Simulation summary

Bi₂Sb₂S₃TeSe₂ (Pm) / r2SCAN+D3(BJ) / average distance between Te and its 3 nearest neighbours: 2.987 Å / average distance between Se and its 3 nearest neighbours: 2.797 Å
Sn₂S₃Te (P2₁/m) / PBE+D3(BJ) / average distance between Te and its 3 nearest neighbours: 2.933 Å
Pd₄Te₃SeS₄ (P1) / PBEsol / average distance between Te and its 3 nearest neighbours: 2.534 Å
CsYCdTe2Se (Cmcm) / PBE / average distance between Te and its 3 nearest neighbours: 3.014 Å